Q: What does r2SCAN+rVV10 give for Bi₃LaO₉(0001) [P3̄1m]?
A: The ionization energy (IE) calculated with a semilocal XC functional is 9.17 eV and the χ (semilocal DFT) is 8.29 eV.